Simulation summary

[HSE06 ΔSCF on r²SCAN+rVV10 geometries] surface-hydroxylated m-HfO2(001) (7.6 OH_br/nm²), Hf atom (in C8H25HfN4; bonded to 4 N, and to 2 O of the surface) of reacted Hf(NMe2)4 (turned into C8H25HfN4 (with H from the slab, on Hf and O)), adsorbed at an areal density of 0.95/nm² (remark: its lab check passed, but had no case like this; other products may be lower; less sure for a transition metal in a compound): Hf 4f7/2 CLS relative to the substrate component = -0.26 eV